{"compound": "initially bare Si0.5Ge0.5(100), with buckled dimers (p(2×2)), after adsorbing 9.8 Br per nm²", "system": "removal of one surface atom as SiBr3(g), 1.23 nm² cell", "method": "RPBE//r2SCAN+rVV10", "remark": "not checked against measurements; a rebuilt layer, which a real surface needn't reach; an upper bound; one random arrangement of the alloy", "minimum removal energy over the sites sampled, any ligands coming from the surface [eV]": 1.46}
{"compound": "S-adsorbed Si(100) (θ = 6.8 S/nm², clean starting surface: p(2×2), buckled dimers)", "system": "removal of one surface atom as SiS(g), surface unit cell of 1.18 nm²", "method": "rev-vdW-DF2//r2SCAN+rVV10", "remark": "not checked against measurements; a rebuilt layer, which a real surface needn't reach; an upper bound", "minimum removal energy over the sites sampled, any ligands coming from the surface [eV]": 3.80}
{"compound": "(2×1)-reconstructed Ge(100) carrying one H on every dimer atom and 2.3 adsorbed HCl/nm²", "system": "removal of one surface atom as GeH2(g), surface unit cell of 1.28 nm²", "method": "r2SCAN+rVV10", "remark": "not checked against measurements; a rebuilt layer, which a real surface needn't reach; an upper bound", "minimum removal energy over the sites sampled, any ligands coming from the surface [eV]": 2.73}
{"compound": "4H-SiC(11-20) with 14.9 H per nm² adsorbed onto the initially bare surface", "system": "removal of one surface atom as SiH4(g), surface unit cell of 1.07 nm²", "method": "r2SCAN+rVV10", "remark": "not checked against measurements; an upper bound", "minimum removal energy over the sites sampled, any ligands coming from the surface [eV]": 7.78}
{"compound": "Rh(111) slab, initially bare, with Cl surface coverage of 12.1 atoms per square nanometre", "system": "removal of one surface atom as RhCl3(g), surface unit cell of 0.75 nm²", "method": "RPBE//r2SCAN+rVV10", "remark": "not checked against measurements; a rebuilt layer, which a real surface needn't reach; an upper bound; r2SCAN+rVV10's magnetism here may be an artefact", "minimum removal energy over the sites sampled, any ligands coming from the surface [eV]": 1.21}
{"compound": "Ir(100) slab, initially bare, with F surface coverage of 20.4 atoms per square nanometre", "system": "removal of one surface atom as IrF6(g), surface unit cell of 1.18 nm²", "method": "rev-vdW-DF2//r2SCAN+rVV10", "remark": "not checked against measurements; a rebuilt layer, which a real surface needn't reach; an upper bound", "minimum removal energy over the sites sampled, any ligands coming from the surface [eV]": 0.52}